First-principles data

Within r2SCAN-D4/SMD//B3LYP-D4, the splitting of the silicon model compound Si(OH)3-Si(SiH3)3 at the Si-Si bond by the HF2⁻ anion in water (3 further explicit waters, etchant at 1 mol/L, associative path) (remark: this method missed its lab check) is found to have a Gibbs free energy change from the separated reactants to the product complex at 25 °C of -96.8 kJ/mol.